compound, space group, functional, remark, result
Ga3In2As5, "C2, no. 5", DFT (PBEsol), -, mean separation ⟨d⟩ between arsenic and its 4 closest neighbors 2.525 Å
Ga3AsP2O12, "C2, no. 5", DFT (r2SCAN), doubtful: two programs disagree under PBEsol, mean separation ⟨d⟩ between arsenic and its 4 closest neighbors 1.683 Å
Ga4In2PSb3As2, "Pm, no. 6", DFT (PBE), -, mean separation ⟨d⟩ between arsenic and its 4 closest neighbors 2.595 Å; mean separation ⟨d⟩ between antimony and its 4 closest neighbors 2.711 Å
Al2Ga2NAs3, "Pm, no. 6", DFT (PBE), -, mean separation ⟨d⟩ between arsenic and its 4 closest neighbors 2.453 Å